Simulation summary

Crystal, Case, Method, Remark, C_Q (e²qQ/h) of ¹⁷O [MHz]
a-InGaZnO4 at a low density of 5.24 g/cm³, "O atom (bonded to 1 In and 2 Ga; 2.84 Å from the defect) at interstitial H (charge -1; as H on metal; nearest metals Ga at 1.6 Å, Ga at 2.5 Å, In at 2.7 Å, Ga at 3.2 Å and Ga at 3.8 Å)", LAK on r2SCAN geometries, such values missed their lab check; a learned potential made the glass; usually not the lowest form at this charge, 4.93